First-principles data

Formula & Symmetry & System & Method & Remark & Specific surface energy [J/m^2] \\
\hline
(11-20)-oriented Zn6RhY2 surface & P-3m1, trigonal & 5.6 Å thick & r2SCAN & - & 1.31 \\
BaZrP2 & R-3m & (11-20) surface, 3.9 Å film & TM & doubtful: it includes the strain energy of another functional's geometry & 0.73 \\
(010)-oriented VMoW2O8 surface & Cmmm, orthorhombic & 3.4 Å thick & PET-OMat-S (machine-learned potential) & - & 0.96 \\
(100)-oriented Sr5S4Se surface & C2/m, monoclinic & 18.4 Å thick & PBEsol & - & 1.18 \\